Calculations on rhombohedral ordered In0.5Ga0.5Te (R-3m, No. 166) with DFT (PBEsol) yield a lattice parameter along the a axis of 4.209 Å, a c of 20.83 Å, a crystal density of 6.855 g/cm3, an average nearest-neighbor distance of 2.963 Å and a shortest interatomic distance d_min of 2.938 Å.